Task: estimate the r2SCAN+D3(BJ) result for a two-dimensional structure of Nb2WS5Se (Cm, no. 8) (number of layers: 2) (remark: doubtful).
Answer: work function 6.15 eV